Computed values

| Crystal | Space group | System | Theory | Remark | Result |
|---|---|---|---|---|---|
| Li₂NbO₆Ta | R3 | -1% (0001) biaxial strain | SevenNet-l3i5 (machine-learned potential) | - | strain energy Es 1.408 meV atom⁻¹; average in-plane stress (σxx + σyy)/2 (tensile > 0) -2.081 GPa |
| vanadium ditelluride | - | 2D sheet, in-plane uniaxial ε = +2.25%, ⊥ shortest lattice translation | PET-OMat-S (machine-learned potential) | - | strain energy Es 2.408 meV atom⁻¹; σ2D (uniaxial, tensile positive) 0.904 N/m |
| Au₉HgSn₂ | C2 | biaxially strained by +3% in the (001) plane, cell otherwise fixed | DFT-PBE | doubtful | strain energy Es 19.28 meV atom⁻¹ |
| niobium(V) oxide | Pmm2 | +1.5% (001) biaxial strain | PET-MAD-S 1.6 (machine-learned potential) | - | strain energy Es 5.266 meV atom⁻¹; average in-plane stress (σxx + σyy)/2 (tensile > 0) 4.536 GPa |